Computed values

At the r2SCAN+D3(BJ)-ATM level, a neutral W vacancy (6-fold site) in Ta2W2S7Te (P1) (24-atom cell, from the pure elements) (remark: doubtful: it includes the strain energy of another functional's geometry) shows an E_f of 4.76 eV. According to r2SCAN meta-GGA, Ag1 Ti2 Zr3 (P4/mmm, no. 123) has a formation energy per atom of -0.01 eV/atom. At the MS-B86bl level, Bi at the Si position (BiSi) (5-fold site) in Ca2 Ga1 Pt7 Si3 (I-4m2, no. 119) (1 in 6) shows a mean density of states in a window of roughly ±0.4 eV centred on E_F of 0.321 states/eV per atom. According to DD-r2SCANH, W at the Si position (WSi) in MgSiO3 ilmenite (1 in 8) has a calculated HOMO-LUMO gap of 3.518 eV, a net spin magnetic moment per cell of 2 Bohr magnetons and a largest single-site spin moment (m_max) of 1.577 Bohr magnetons.